Calculations on the reaction Ru(Me-amd)2(CO)2* → Ru(Me-amd)(CO)2* + Me-amd* on Al-terminated RuAl(100) precovered with 22.3 Ru per nm² (1.61 nm² cell, Me-amd: N,N'-dimethylacetamidinate) with harmonic transition-state theory on rev-vdW-DF2 (remark: this method missed its lab check on clean surfaces' barriers; an adsorbed state may be short-lived; the surface itself rearranges; the layer rearranges into a higher form than its reference, and a lower one may exist; the search may have missed a lower arrangement of the layer; no saddle, as the path falls straight to the products; may be too fast, as any rise to the separated fragments isn't counted) yield a lg(k_fwd/s⁻¹) at 200 °C of 12.9, a lg(k_fwd/s⁻¹) at 300 °C of 13.0 and a lg(k_fwd/s⁻¹) at 400 °C of 13.1. Calculations on SiC (P63mc) (wurtzite structure, in shear on (10-10) along [-12-10], other stresses relaxed) with RPBE (remark: not checked against measurements) yield an engineering shear strain at peak shear stress of 28 %.